Y₃ScO₆ (Cmc2₁), Al_Sc center, 1 of 4 replaced
functional: DFT-HSE06
remark: doubtful: a label or description may not fit the structure that was computed
average distance from the dopant site to its 5 nearest neighbors: 2.049 Å

β-CsBiS2 (P21/c), Zr substituting for Bi, 1 in 8
functional: DFT-PBEsol
average distance from the dopant site to its 5 nearest neighbors: 2.509 Å
volume change per atom: 1.101 %

α-La₂W₂O₉, Ag_W center (5-fold site), 1 of 4 replaced
functional: DFT-HSE06
remark: doubtful: the cells may differ in a second way, such as a distortion that only some of them made, so their differences needn't come from the stated change
average distance from the dopant site to its 5 nearest neighbors: 2.154 Å

Ba₂Nb₅O₉ (P4/mmm), Au_Nb center (5-fold site), 1 of 10 replaced
functional: DFT-r2SCAN
remark: doubtful: the result may have an error that comes from the set-up or the analysis
average distance from the dopant site to its 5 nearest neighbors: 2.418 Å